First-principles data

According to r²SCAN, InLaLi2O4 in I-42m has an εs of 14.7.
At the LDA level, BiSrAsO6 in P312 shows a calculated min. direct gap of 1.943 eV.
At the PET-MAD-S 1.6 (machine-learned potential) level, ScTiMo4 in F-43m shows a G_Hill of 75.01 GPa, a Hill Young's modulus EH of 195.5 GPa, a second-order elastic constant C11 of 252.2 GPa, a second-order elastic constant C12 of 121.7 GPa, a second-order elastic constant C44 of 82.33 GPa and a νH of 0.303.
At the r²SCAN level, Na3H2F in Immm shows an εs of 6.9.
According to GGA-PBEsol, GaInPSb in Pmm2 (uniaxially strained by +3% along [100], zero transverse strain) has a strain energy per atom of 7.167 meV/atom and a stress along the uniaxial loading direction (positive for tension) of 2.689 GPa.
According to r²SCAN, GeC in P-6m2 (-2% isotropic strain within the (0001) plane) has a lowest Γ-point phonon frequency excluding acoustic modes (imaginary reported as negative) of 100.9 cm^-1.
At the GGA-PBEsol level, Zn2ScSbS6 in R3 shows a θD from the mean sound velocity of 309.8 K.
At the r²SCAN level, AgPtTi4 in P4/mmm shows a mean atomic volume of 16.6 A^3/atom.